Simulation summary

crystal & space group & method & remark & result \\
\hline
Lu₂MnGeTe₅ & #156 & GGA-PBEsol & doubtful: it includes the strain energy of another functional's geometry & E_f -0.69 eV atom⁻¹ \\
Ag3NbS4 & P-43m & GGA-PBEsol & - & theoretical electronic band gap 1.67 eV \\